Simulation summary

Crystal, Symmetry, Case, Method, Result
Zn3Al2S6 (zinc aluminum sulfide), "R3, #146", -, Boltzmann equation in r2SCAN, "off-diagonal share of the lattice thermal conductivity at 300 K from r2SCAN Boltzmann transport 1.11 %; κ_L anisotropy (max/min) at 300 K from the r²SCAN phonon BTE 1.07; κ_lat along the lowest-conductivity axis (T = 300 K, BTE, r²SCAN) 10.64 W m-1 K-1; average phonon linewidth-to-frequency ratio at 300 K from the Boltzmann transport equation with r2SCAN 1.21 %; r2SCAN BTE lattice thermal conductivity at 300 K, averaged over x, y and z 11.17 W m-1 K-1; r²SCAN κ_l,avg at T = 300 K and grain size d = 20 nm 2.05 W m-1 K-1"
BaCa2Y6O12 (barium calcium yttrium oxide), "P-6, #174", -, PBE0, clamped-ion dielectric permittivity ε(∞) 3.71; wavenumber of the lowest optical phonon at the Γ point 41 1/cm; highest zone-centre vibrational frequency including the LO shift 637 1/cm
ZrNb2H6 (zirconium niobium hydride), "Immm, #71", (013) slab, r2SCAN+rVV10, vacuum work function 4.20 eV
HfWSi (hafnium tungsten silicide), "P-62m, #189", -, r2SCAN, width of the energy window where the principal components of Re ε differ in sign 0.00 eV; chroma 4; CIELAB lightness 74.1; CIELAB a* -4; CIE 1976 colour parameter b* -1; smallest principal plasma frequency ħω_p 2.32 eV
CuCo4Se8 (copper cobalt selenide), "F-43m, #216", -, r2SCAN, modulus of rigidity 22 GPa; Young's modulus E 59 GPa
BaTh3As4 (barium thorium arsenide), "P63/mmc, #194", -, r2SCAN+rVV10, V/N 29.0 Å³/atom
CaMn2As2 (calcium manganese arsenide), "P-3m1, #164", -, r2SCAN, net magnetic moment μ 0.00 Bohr magnetons per atom
Ca5Au2, C2/c, -, r2SCAN, bulk modulus 31 GPa